Simulation summary

[DFT (r2SCAN)] Cu2 Pt1 Sc2 (I4/mmm), -1.6% axial strain in the [110] direction: cell length a = 3.298 angstrom, lattice parameter c = 14.61 angstrom, theoretical density = 8.611 g/cm^3, average nearest-neighbour interatomic distance = 2.663 angstrom, minimum distance from Pt to its nearest neighbors = 2.797 angstrom, longest Pt bond length in the first coordination shell = 3.298 angstrom
[DFT-PBEsol] CoPtAl2 (P21), -0.75% uniaxial strain along [100]: cell length a = 4.679 angstrom, b = 4.759 angstrom, lattice parameter c = 4.736 angstrom, theoretical density = 9.700 g/cm^3, average nearest-neighbour interatomic distance = 2.428 angstrom, minimum distance from Co to its nearest neighbors = 2.407 angstrom
[DFT (r2SCAN)] Ba4 Bi4 Ge1 Sn1 (Cm), under biaxial strain of +1.2% in the (010) plane: cell length a = 13.36 angstrom, b = 4.683 angstrom, lattice parameter c = 13.60 angstrom, theoretical density = 6.649 g/cm^3, average nearest-neighbour interatomic distance = 3.133 angstrom, minimum distance from Bi to its nearest neighbors = 2.819 angstrom
[HSE06+D3] BiZnPTe (R-3m), +1% biaxial strain in the (0001) plane: cell length a = 4.172 angstrom, lattice parameter c = 41.56 angstrom, theoretical density = 6.887 g/cm^3, average nearest-neighbour interatomic distance = 2.745 angstrom, minimum distance from Bi to its nearest neighbors = 2.993 angstrom, longest Bi bond length in the first coordination shell = 3.078 angstrom
[DFT (r2SCAN)] Mn6BSi2 (P-62m), spins alternating (0001) planes: cell length a = 6.319 angstrom, lattice parameter c = 2.911 angstrom, theoretical density = 6.541 g/cm^3, average nearest-neighbour interatomic distance = 2.286 angstrom
[rev-vdW-DF2] manganese disulfide (MnS2) (P-3m1), under biaxial strain of +1.2% in the (0001) plane: cell length a = 3.358 angstrom, lattice parameter c = 5.276 angstrom, theoretical density = 3.837 g/cm^3, average nearest-neighbour interatomic distance = 2.331 angstrom, minimum distance from S to its nearest neighbors = 2.331 angstrom, longest S bond length in the first coordination shell = 2.331 angstrom; vs experiment: unstrained MnS2 (cubic, Pa-3): density 3.463 g/cm³
[DFT (r2SCAN)] Mg5NiIn (P4/mmm), +0.75% biaxial strain in the (001) plane: cell length a = 4.506 angstrom, lattice parameter c = 7.034 angstrom, theoretical density = 3.430 g/cm^3, average nearest-neighbour interatomic distance = 2.781 angstrom, minimum distance from In to its nearest neighbors = 3.081 angstrom, longest In bond length in the first coordination shell = 3.186 angstrom
[DFT-PBEsol] cerium fluorosulfide (CeSF) (P4/nmm), under biaxial strain of +0.75% in the (001) plane: cell length a = 3.910 angstrom, lattice parameter c = 6.851 angstrom, theoretical density = 6.062 g/cm^3, average nearest-neighbour interatomic distance = 2.633 angstrom, minimum distance from S to its nearest neighbors = 2.834 angstrom, longest S bond length in the first coordination shell = 3.435 angstrom; vs experiment: unstrained CeSF (PbClF type, P4/nmm): a = 4.01, c = 6.95 Å; unstrained CeSF (tetragonal PbFCl type, P4/nmm): density 5.62 g/cm³ (298 K, directly measured, not X-ray)
[DFT (r2SCAN)] Cd5Zn2S6Se (R3m), -2% uniaxial strain along [0001]: cell length a = 4.106 angstrom, lattice parameter c = 69.05 angstrom, theoretical density = 4.764 g/cm^3, average nearest-neighbour interatomic distance = 2.454 angstrom, minimum distance from Zn to its nearest neighbors = 2.310 angstrom, longest Zn bond length in the first coordination shell = 2.484 angstrom
[DFT-PBEsol] Rh2Co (C2/m): cell length a = 9.576 angstrom, b = 2.652 angstrom, lattice parameter c = 6.188 angstrom, theoretical density = 11.56 g/cm^3, average nearest-neighbour interatomic distance = 2.554 angstrom, cell angle beta (conventional cell) = 104.5 degrees
[DFT (r2SCAN)] ditungsten boride (W2B) (I4/mcm), at a pressure of 9 GPa: cell length a = 5.513 angstrom, lattice parameter c = 4.723 angstrom, theoretical density = 17.51 g/cm^3, average nearest-neighbour interatomic distance = 2.363 angstrom, minimum distance from W to its nearest neighbors = 2.363 angstrom, longest W bond length in the first coordination shell = 3.014 angstrom; vs experiment: W2B (C16, I4/mcm) at ambient pressure: a = 5.57, c = 4.75 Å; W2B (tetragonal, I4/mcm) at ambient pressure: density 17.09 g/cm³ (theoretical (X-ray) density)
[DFT (r2SCAN)] Ti3C2Si (P63/mmc), at 6 GPa: cell length a = 3.037 angstrom, lattice parameter c = 17.52 angstrom, theoretical density = 4.645 g/cm^3, average nearest-neighbour interatomic distance = 2.186 angstrom, minimum distance from Si to its nearest neighbors = 2.662 angstrom, longest Si bond length in the first coordination shell = 2.662 angstrom; vs experiment: Ti3C2Si (312 MAX phase, P63/mmc) at ambient pressure: a = 3.067, c = 17.671 Å, density 4.5 g/cm³